First-principles data

## unsupported 8-cation-layer (111) slab cleaved from ferroelectric o-HfO2 (Pca21), polarization along c, H2O adsorbed on both sides, 4 per side per 45 Å² surface cell
r2SCAN+rVV10 results
remark: not checked against measurements
mean QTAIM charge of the cations in cation plane 7 from the surface at the positive end of the polarization: 2.67 e
mean QTAIM charge of the cations in cation plane 8 from the surface at the positive end of the polarization: 2.67 e

## unsupported 8-cation-layer (101) slab cleaved from ferroelectric o-ZrO2 (Pca21), polar axis: c, cell area: 37 Å², adsorbed H2O: 4 per face, H⁺ moved from positive to negative face: 1
r2SCAN+rVV10 results
remark: not checked against measurements
mean QTAIM charge of the cations in cation plane 7 from the surface at the positive end of the polarization: 2.68 e
mean QTAIM charge of the cations in cation plane 8 from the surface at the positive end of the polarization: 2.68 e

## a free-standing (101) film of 8 cation layers cut from polar orthorhombic (Pca21) Hf0.5Zr0.5O2, polar axis c, Hf and Zr in alternate planes, with 2 × (OH⁻ added on the positive face and H⁺ added on the negative face) per 37 Å² cell
r2SCAN+rVV10 results
remark: not checked against measurements; it may have no barrier to the lower form; only metastable
mean QTAIM charge of the cations in cation plane 7 from the surface at the positive end of the polarization: 2.64 e
mean QTAIM charge of the cations in cation plane 8 from the surface at the positive end of the polarization: 2.60 e

## a free-standing (0001) film of 10 cation layers cut from wurtzite (P63mc) AlN, 2×2 cell, with 3 × (F⁻ added on the positive face and H⁺ added on the negative face) per 33 Å² cell
r2SCAN+rVV10 results
remark: not checked against measurements
mean QTAIM charge of the cations in cation plane 7 from the surface at the positive end of the polarization: 2.41 e
mean QTAIM charge of the cations in cation plane 8 from the surface at the positive end of the polarization: 2.41 e
mean QTAIM charge of the cations in cation plane 9 from the surface at the positive end of the polarization: 2.41 e
mean QTAIM charge of the cations in cation plane 10 from the surface at the positive end of the polarization: 2.41 e